First-principles data

1. Ge dangling bond (backed by two Si and one Ge) with N in place of the Ge near the interface of SiO2 on relaxed Si0.25Ge0.75(001), 1.4 Å into the Si0.25Ge0.75 from interface 1: r2SCAN (remark: one site in one model; one charge is only metastable; the same calculation in HSE06 missed its lab check) trap energy ET − EV for the +1/0 transition, with respect to the Si0.25Ge0.75 valence band -1.63 eV, trap energy ET − EV for the 0/-1 transition, with respect to the Si0.25Ge0.75 valence band 0.71 eV, trap energy ET − EV for the 0/-2 transition, with respect to the Si0.25Ge0.75 valence band 0.71 eV, trap energy ET − EV for the -1/-2 transition, with respect to the Si0.25Ge0.75 valence band 0.71 eV